{"formula": "the reaction CH3OH* → CH3O* + H* on Mo(321) precovered with 1.2 C6H6 per nm²", "case": "1.67 nm² cell", "xc": "harmonic transition-state theory on r2SCAN+rVV10//rev-vdW-DF2", "remark": "the same calculation in rev-vdW-DF2 missed its lab check on clean surfaces' barriers", "log10 of the forward rate constant in s⁻¹ (200 °C)": 10.9, "log10 of the forward rate constant in s⁻¹ (300 °C)": 11.3, "log10 of the forward rate constant in s⁻¹ (400 °C)": 11.6, "log10 of the backward rate constant in s⁻¹ (300 °C, per site at unit coverages)": -6.9}
{"formula": "GaAl7N8", "sg": "Cm", "case": "interstitial Pd, an ordered alloy", "xc": "r2SCAN with HSE06 band edges", "remark": "a lower state may be missing; not converged with the cell's size; less sure for a partly filled d or f shell; the host's gap may be too narrow", "transition level above valence band (+1/0) [eV]": 2.01, "transition level below conduction band (+1/0) [eV]": 3.22, "transition level above valence band (0/-1) [eV]": 4.64, "transition level below conduction band (0/-1) [eV]": 0.59}
{"formula": "NH2/NH-terminated β-Si3N4(0001) (6.0 NH2/nm², 6.0 NH/nm²)", "case": "etch step (*N)2SiF2 + CHF3(g) → (*N)SiF3 + *N(CHF2) (CHF3 breaking the Si-N back bond; once the site has reacted with 1 HF; the site also has a dative bond to *NH2), in-plane cell area of 1.50 nm²", "xc": "r2SCAN+rVV10", "remark": "so low a frequency is only rough", "lower bound on the transition state's imaginary frequency [cm-1]": 188}
{"formula": "gaseous SiOCl", "case": "name: chlorooxosilicon", "xc": "binary-encounter-Bethe (BEB) theory on G0W0 levels//ωB97X-D3(BJ)", "remark": "not checked against measurements", "electron-impact ionization rate coefficient (Maxwellian electrons, kT = 2 eV) [m³/s]": 1.3e-16, "electron-impact ionization rate coefficient (Maxwellian electrons, kT = 3 eV) [m³/s]": 1.3e-15, "electron-impact ionization rate coefficient (Maxwellian electrons, kT = 5 eV) [m³/s]": 9.4e-15, "electron-impact ionization rate coefficient (Maxwellian electrons, kT = 10 eV) [m³/s]": 5.2e-14}